According to PBE0-D3(BJ), gaseous MoMeCl5 has a Mo-C internuclear separation (center-ligand) of 2.150 Å, a shortest Mo–Cl bond distance between the central atom and a ligand of 2.255 Å, a longest Mo–Cl distance from central atom to ligand of 2.389 Å, an intrinsic atomic orbital (IAO) charge of the central Mo atom of 1.25 e and a Bader charge of the central Mo atom of 2.14 e.